Simulation summary

We ran r2SCAN+rVV10 on C$_{15}$H$_{17}$FN$_2$O$_2$ [P$\bar{1}$] and found that its Bader volume averaged over C sites is 9.2 Å3, its Bader volume averaged over H sites is 6.5 Å3, its Bader volume averaged over O sites is 15.4 Å3, its Bader volume averaged over N sites is 12.6 Å3 and its Bader volume averaged over F sites is 14.8 Å3.
When V$_6$CoAl [Pm$\bar{3}$] is calculated with r2SCAN, the Bader volume averaged over V sites is 12.2 Å3, the Bader volume averaged over Co sites is 16.5 Å3 and the Bader volume averaged over Al sites is 13.8 Å3.
We ran r2SCAN+rVV10 on RbNI [P2$_1$/c] and found that its Bader volume averaged over Rb sites is 30.4 Å3, its Bader volume averaged over N sites is 18.4 Å3 and its Bader volume averaged over I sites is 63.8 Å3.
When Cu$_2$Ag$_7$ [C2/m] is calculated with r2SCAN, the Bader volume averaged over Cu sites is 12.5 Å3 and the Bader volume averaged over Ag sites is 17.0 Å3.
When C$_{16}$H$_{10}$N$_4$ [C2] is calculated with r2SCAN+rVV10, the Bader volume averaged over C sites is 9.6 Å3, the Bader volume averaged over H sites is 5.9 Å3 and the Bader volume averaged over N sites is 16.2 Å3.
When PbSe$_6$Br$_2$ [C2/m] is calculated with r2SCAN+rVV10, the Bader volume averaged over Pb sites is 25.4 Å3, the Bader volume averaged over Se sites is 29.0 Å3 and the Bader volume averaged over Br sites is 37.6 Å3.
When La$_3$AsSe$_6$ [Cmc2$_1$] is calculated with r2SCAN+rVV10, the Bader volume averaged over La sites is 22.4 Å3, the Bader volume averaged over As sites is 23.5 Å3 and the Bader volume averaged over Se sites is 35.2 Å3.
We ran r2SCAN on Sr$_3$IrO$_6$ [P2$_1$/c] and found that its Bader volume averaged over Sr sites is 16.6 Å3, its Bader volume averaged over Ir sites is 10.5 Å3 and its Bader volume averaged over O sites is 14.4 Å3.
When Cs2P3 [Fmmm] is calculated with r2SCAN+rVV10, the Bader volume averaged over Cs sites is 39.6 Å3 and the Bader volume averaged over P sites is 30.9 Å3.
We ran r2SCAN+rVV10 on 6H-cadmium iodide [P3m1] and found that its Bader volume averaged over Cd sites is 18.6 Å3 and its Bader volume averaged over I sites is 44.4 Å3.
When SrLa$_3$Zn$_4$ [P4/mmm] is calculated with r2SCAN, the Bader volume averaged over Sr sites is 20.5 Å3, the Bader volume averaged over La sites is 26.4 Å3 and the Bader volume averaged over Zn sites is 29.2 Å3.
We ran r2SCAN+U on LiCaMnF$_6$ [C2/c] and found that its Bader volume averaged over Li sites is 2.9 Å3, its Bader volume averaged over Ca sites is 12.0 Å3, its Bader volume averaged over Mn sites is 7.4 Å3 and its Bader volume averaged over F sites is 14.8 Å3.
When La$_2$ScZrP$_4$ [P2/m] is calculated with r2SCAN, the Bader volume averaged over La sites is 21.4 Å3, the Bader volume averaged over Sc sites is 11.2 Å3, the Bader volume averaged over Zr sites is 14.3 Å3 and the Bader volume averaged over P sites is 28.4 Å3.
When Sr2CaPt9 [R-3m] is calculated with r2SCAN, the Bader volume averaged over Sr sites is 16.4 Å3, the Bader volume averaged over Ca sites is 13.5 Å3 and the Bader volume averaged over Pt sites is 20.2 Å3.
We ran r2SCAN on Zr$_6$RhAl$_2$ [P$\bar{6}$2m] and found that its Bader volume averaged over Zr sites is 18.5 Å3, its Bader volume averaged over Rh sites is 25.4 Å3 and its Bader volume averaged over Al sites is 24.9 Å3.
We ran r2SCAN on ZrRhPdZn [I$\bar{4}$m2] and found that its Bader volume averaged over Zr sites is 12.6 Å3, its Bader volume averaged over Rh sites is 19.0 Å3, its Bader volume averaged over Pd sites is 18.3 Å3 and its Bader volume averaged over Zn sites is 12.9 Å3.